Computed values

At the a mean-field microkinetic model on rev-vdW-DF2 (worse than guessing on published processes) level, thermal ALD of molybdenum films on Mo(110) from MoO2Br2, with N2H4 as the second reactant (doses: 10 Pa for 2 s then 100 Pa for 10 s, with 5 s purges) (remark: this model missed its lab check; saturation is unsure, as dense layers rebuild the surface; no growth of Mo, with solid MoN favoured; that may be false, as this functional puts deposition too far uphill; not yet steady) shows a net Mo gain per ALD cycle at a substrate temperature of 100 °C of 0.00 atoms/nm².